DFT results

Within r²SCAN+rVV10, a full inhibitor layer of ethanol (bound by EtOH → C2H5O* + ½ H2) on Cu(111) (clean surface) (1.48 nm² slab cell, inhibitor loading 4.7 molecules/nm²) is found to have a mean length of the O-Cu bonds to the surface of 2.03 Å, a mean Bader charge of a molecule's largest adsorbed fragment of -0.62 e and a change in the cell's dipole moment from the uninhibited surface (positive if its positive end points outward) of 1.42 e Å.
An inhibitor layer of butylphosphonic acid (bound by BuPO3H2 + OH* → PC4H10O3* + H2O) on Cu2O(100) with 5.6 bridging OH/nm² (model of native copper oxide) (1.43 nm² slab cell, inhibitor loading 0.7 molecules/nm²) was studied in r²SCAN+rVV10, where its mean length of the O-Cu bonds to the surface equals 1.88 Å, its mean Bader charge of a molecule's largest adsorbed fragment equals -0.71 e and its change in the cell's dipole moment from the uninhibited surface (positive if its positive end points outward) equals 0.17 e Å.